Simulation summary

According to r2SCAN+rVV10, Cs3InSe3 (C2/m) has a VBM-referenced center of mass of the occupied Se 4p partial DOS of -0.81 eV. According to r2SCAN+U+rVV10, Tl₆MnCl₈ (Fm-3m) has a VBM-referenced center of mass of the occupied Cl 3p partial DOS of -2.31 eV. According to r2SCAN+rVV10, CsCeSnSe₃ (P2₁/m) has a VBM-referenced center of mass of the occupied Sn 5s partial DOS of -6.90 eV, a per-atom electron population of the occupied Sn(5p) states of 2.0, a per-atom electron population of the occupied Se(4p) states of 4.7 and a VBM-referenced center of mass of the occupied Se 4p partial DOS of -2.87 eV. According to r2SCAN+rVV10, Ba₂SiTe₂S₂ (P2₁/m) has a VBM-referenced center of mass of the occupied Te 5p partial DOS of -1.56 eV, a per-atom electron population of the occupied S(3p) states of 5.0 and a VBM-referenced center of mass of the occupied S 3p partial DOS of -2.61 eV.